Simulation summary

compound & case & functional & remark & isotropic component of the ¹⁷O hyperfine tensor [MHz] & ¹⁷O hyperfine principal value (smallest in magnitude) [MHz] & principal value of A(¹⁷O) with the second-largest magnitude [MHz] & principal ¹⁷O HFCC (largest in magnitude) [MHz] \\
\hline
amorphous InGaZnO4 & O atom (neighbours Ga at 1.85 Å (which has 3 O), Ga at 1.89 Å (4 O), In at 2.16 Å (5 O); 3.09 Å from the defect) at an O vacancy (charge +1; the missing O was bonded to 1 In, 1 Ga and 2 Zn; nearest metals Ga at 1.9 Å, Zn at 2.2 Å, Zn at 2.3 Å, In at 2.4 Å and Zn at 3.3 Å) & LAK on r2SCAN geometries & not checked against measurements; a learned potential made the glass; it may ionize in a larger cell; this form is never the stable one in HSE06 & -64.9 & -55.6 & -55.8 & -83.4 \\